First-principles data

| crystal | space group | system | theory | remark | largest on-site spin moment [Bohr magnetons] |
|---|---|---|---|---|---|
| NiSrP | No. 187 | in the unit cell of SrPtP | LAK | doubtful | 0.441 |